Simulation summary

Calculations on Y2Te2S (space group Pnma) with r²SCAN+rVV10 yield a mass density of 5.77 g/cm^3, an E_compound − E_competing phases of 21 meV per atom and a cohesion energy of 5.27 eV/atom.